r2SCAN gives AgSr2Si2 in #12 an avg. Bader charge (Sr) of 1.36 e, an avg. Bader charge (Ag) of -0.66 e and an avg. Bader charge (Si) of -1.03 e. r2SCAN+U predicts that Nb2Ti2Cu3O12 in #12 has an avg. Bader charge (Cu) of 1.24 e, an avg. Bader charge (Ti) of 2.43 e, an avg. Bader charge (Nb) of 2.91 e and an avg. Bader charge (O) of -1.20 e. r2SCAN predicts that Mg4Pd5In in P4/mmm has an avg. Bader charge (Mg) of 1.58 e, an avg. Bader charge (Pd) of -1.38 e and an avg. Bader charge (In) of 0.57 e. r2SCAN gives SnGaBiO5 in #15 an avg. Bader charge (Bi) of 2.02 e, an avg. Bader charge (Ga) of 1.93 e, an avg. Bader charge (Sn) of 2.61 e and an avg. Bader charge (O) of -1.31 e. r2SCAN predicts that Fe17Th2H3 in #166 has an avg. Bader charge (Th) of 1.72 e, an avg. Bader charge (Fe) of -0.11 e and an avg. Bader charge (H) of -0.52 e. r2SCAN gives Sc2Hf4C3S3 in C2/c an avg. Bader charge (Sc) of 1.68 e, an avg. Bader charge (Hf) of 1.91 e, an avg. Bader charge (C) of -2.25 e and an avg. Bader charge (S) of -1.42 e. r2SCAN predicts that AlInAuCa in #12 has an avg. Bader charge (Ca) of 1.38 e, an avg. Bader charge (Au) of -2.20 e, an avg. Bader charge (In) of -0.11 e and an avg. Bader charge (Al) of 0.93 e. r2SCAN+rVV10 predicts that Cu2CsI2Cl in #11 has an avg. Bader charge (Cs) of 0.84 e, an avg. Bader charge (Cu) of 0.41 e, an avg. Bader charge (I) of -0.46 e and an avg. Bader charge (Cl) of -0.73 e. r2SCAN predicts that beta-MoO3 in #14 has an avg. Bader charge (Mo) of 2.87 e and an avg. Bader charge (O) of -0.96 e. r2SCAN+rVV10 predicts that Bi2Sr2Ra in #164 has an avg. Bader charge (Ra) of 1.33 e, an avg. Bader charge (Sr) of 1.35 e and an avg. Bader charge (Bi) of -2.02 e. r2SCAN+U gives SrMn3P3O12 in #74 an avg. Bader charge (Sr) of 1.72 e, an avg. Bader charge (Mn) of 1.72 e, an avg. Bader charge (P) of 3.86 e and an avg. Bader charge (O) of -1.54 e. r2SCAN+rVV10 gives Na3Sr2PaTe6 in C2/m an avg. Bader charge (Na) of 0.86 e, an avg. Bader charge (Sr) of 1.46 e, an avg. Bader charge (Pa) of 1.97 e and an avg. Bader charge (Te) of -1.24 e. r2SCAN predicts that Mo2Tl3KO8 in #164 has an avg. Bader charge (K) of 0.87 e, an avg. Bader charge (Tl) of 0.81 e, an avg. Bader charge (Mo) of 2.67 e and an avg. Bader charge (O) of -1.08 e. r2SCAN predicts that Ga5Zn5Ag2 in #12 has an avg. Bader charge (Ag) of -0.24 e, an avg. Bader charge (Zn) of 0.10 e and an avg. Bader charge (Ga) of 0.00 e. r2SCAN+rVV10 predicts that Sr2SeS in P4/mmm has an avg. Bader charge (Sr) of 1.51 e, an avg. Bader charge (Se) of -1.49 e and an avg. Bader charge (S) of -1.53 e. r2SCAN+rVV10 predicts that CdHgTe2 in #62 has an avg. Bader charge (Hg) of 0.19 e, an avg. Bader charge (Cd) of 0.60 e and an avg. Bader charge (Te) of -0.39 e. r2SCAN+rVV10 gives ZrAs2Se in #99 an avg. Bader charge (Zr) of 1.79 e, an avg. Bader charge (As) of -0.34 e and an avg. Bader charge (Se) of -1.11 e. r2SCAN gives Mo2WNb2 in #63 an avg. Bader charge (Nb) of 0.64 e, an avg. Bader charge (W) of -0.61 e and an avg. Bader charge (Mo) of -0.33 e. r2SCAN+rVV10 predicts that TiBa2SeS3 in #71 has an avg. Bader charge (Ba) of 1.49 e, an avg. Bader charge (Ti) of 1.84 e, an avg. Bader charge (Se) of -1.08 e and an avg. Bader charge (S) of -1.25 e. r2SCAN predicts that VO2F in #1 has an avg. Bader charge (V) of 2.39 e, an avg. Bader charge (O) of -0.86 e and an avg. Bader charge (F) of -0.68 e. r2SCAN gives CdCaRbF6 in #74 an avg. Bader charge (Rb) of 0.93 e, an avg. Bader charge (Ca) of 1.71 e, an avg. Bader charge (Cd) of 1.64 e and an avg. Bader charge (F) of -0.71 e. r2SCAN gives Al2Ca6NF in #225 an avg. Bader charge (Ca) of 1.31 e, an avg. Bader charge (Al) of -2.43 e, an avg. Bader charge (N) of -2.04 e and an avg. Bader charge (F) of -0.94 e. r2SCAN gives SrMgRh2Ga2 in P-3m1 an avg. Bader charge (Sr) of 1.39 e, an avg. Bader charge (Mg) of 1.59 e, an avg. Bader charge (Rh) of -1.35 e and an avg. Bader charge (Ga) of -0.14 e. r2SCAN gives Mn5Cr3Ti4 in #38 an avg. Bader charge (Ti) of 1.21 e, an avg. Bader charge (Cr) of -0.40 e and an avg. Bader charge (Mn) of -0.72 e.